Calculated properties

With r²SCAN+rVV10, we obtain for the etch step H(g) → H (on its neighbour O), with none of the surface's bonds parted (the first reaction of H• near the Si-O back bond of (*O)2(*S)SiF; S in place of one of the site's O neighbours) on silanol-terminated alpha-cristobalite SiO<sub>2</sub> (101) surface, 4.9 OH nm⁻², all single silanols (A = 1.63 nm² per surface cell) a ZPE(TS) − ZPE(adsorbed state) of 0.03 eV, a change in zero-point energy from the separated reactants to the transition state of 0.06 eV, a ΔZPE of adsorption before reaction of 0.04 eV and a ZPE correction to the reaction energy (separated reactants → product) of 0.25 eV.

With r²SCAN+rVV10, we obtain for the etch step (*Si)2(*SiH)SiH + Br2(g) → (*Si)2(*SiH)SiBr + HBr(g) (Br2 replacing H) on (2×1)-reconstructed Si(100) carrying one H on every dimer atom (A = 1.18 nm² per surface cell) (remark: a structure isn't fully relaxed; its electronic state is in doubt; other bonds change too; the saddle covers only part of the step) a zero-point correction to the activation barrier (from an intermediate) of -0.05 eV and a change in zero-point energy from the separated reactants to the transition state of -0.05 eV.

Calculations on the reaction SiH3CH3(g) → SiH2CH3* + H* (dissociative adsorption) at the two atoms of one dimer (bare Si and bare Si) on clean Ge(001)-2×1 whose outermost atomic layer is Si (lateral cell area of 2.56 nm²) with r²SCAN+rVV10 yield a change in activation energy on including ZPE, with the adsorbed state as the initial state of -0.02 eV, a ZPE contribution to the saddle-point energy relative to the separated reactants of 0.01 eV, a zero-point correction to E<sub>ads</sub> before reaction of 0.02 eV and a ZPE correction to the reaction energy, separated reactants → product of 0.04 eV.